Computed values

formula; space group; case; functional; RPBE energy above the lower-energy polymorph in the attempt's report [meV per atom]
LiF; No. 136; compare: structure; RPBE against the same structure; -33
ZrOS; No. 166; compare: structure; RPBE against the same structure; 34